Crystal; Symmetry; Functional; Reflectivity at 450 nm [%]; Reflectivity at 550 nm [%]; Reflectivity at 633 nm [%]; Reflectivity at 650 nm [%]
intermetallic Hf₆Zn₅Al; Immm, #71; r2SCAN; 56; 57; 58; 58
GdGa2; P6/mmm; r2SCAN; 44; 42; 48; 51